DFT results

1. monoclinic Sr$_2$ZnMoO$_6$ (space group #14), carriers: electrons: HSE06 with spin-orbit coupling where it matters, over all directions electron band mass 1.99 mₑ
2. trigonal Bi$_2$Mg$_4$O$_9$ (space group #165): HSE06 with spin-orbit coupling where it matters, over all directions electron band mass 0.36 mₑ
3. La2MgSnO6 (space group P21/c): r²SCAN, without spin-orbit coupling, over all directions electron band mass 0.70 mₑ
4. perovskite SrHfS$_3$: r²SCAN, without spin-orbit coupling, over all directions electron band mass 0.46 mₑ
5. orthorhombic CsSmCdSe$_3$ (space group #63): r²SCAN+rVV10, without spin-orbit coupling, over all directions electron band mass 0.55 mₑ
6. orthorhombic CoC$_2$N$_4$H$_2$ (space group #58): r²SCAN+rVV10 electron band mass 2.52 mₑ
7. ilmenite-type ZnSnO$_3$: HSE06 with spin-orbit coupling where it matters, over all directions electron band mass 0.24 mₑ
8. β-PbO (space group Pbcm): r²SCAN, over all directions electron band mass 0.34 mₑ